Computed values

Within r2SCAN, monoclinic Au$_2$Ca$_2$La [P2$_1$/m] is found to have a density of states at the Fermi level with spin-orbit coupling of 0.71 per eV per atom.

cubic AuPd$_2$Zn [Fm$\bar{3}$m] was studied in r2SCAN, where its density of states at the Fermi level with spin-orbit coupling equals 0.25 per eV per atom.